Crystal  System  Functional  Remark  Result
an O vacancy with added 2 H near the interface of amorphous La2O3 on amorphous HfO2  0.5 Å into the amorphous HfO2 from interface 1  TASK  one site in one model; shallow levels aren't counted; the passivant doesn't stay bonded at the defect; includes a wider rearrangement of the stack; its depth differs with its charge  stable charge state q at E<sub>F</sub> = E<sub>V</sub> (amorphous La<sub>2</sub>O<sub>3</sub>) 4 e; stable charge state at the CBM of amorphous La<sub>2</sub>O<sub>3</sub> -2 e
tris(dimethylamino)silane (TDMAS) adsorbed on the bare Cu(100) surface  associative (non-dissociative) adsorption at 0.99 nm⁻²  vdW-DF2  the same calculation in r2SCAN+rVV10 missed its lab check  adsorption energy, defined as E(adsorbate/surface) − E(surface) − E(free adsorbate) -0.74 eV
otherwise clean (110)-oriented GaSb surface  reaction CH3* + H* → CH4(g) (recombinative desorption) at two bonded surface atoms (Ga-CH3 and Sb-H), A = 1.58 nm² per surface cell  rev-vdW-DF2//r2SCAN+rVV10  r2SCAN+rVV10 missed its lab check on barriers  forward reaction barrier, E<sub>a</sub>,fwd 1.25 eV; E<sub>a</sub>,rev (from adsorbed products) 1.87 eV
gallium(III) arsenide (GaAs)  Sn<sub>Ga</sub>–V<sub>Ga</sub>, charge -1, spin 1/2, about C1 symmetry, nucleus: As with 3 Ga at 2.42 to 2.45 Å, 3.66 Å from the atom with the most spin  PBEsol on HSE06 geometries  probably depends on the cell's size; sensitive to the k-mesh  arsenic-75 quadrupolar coupling constant C<sub>Q</sub> -44.8 MHz; local spin population from Voronoi analysis 0.043 electrons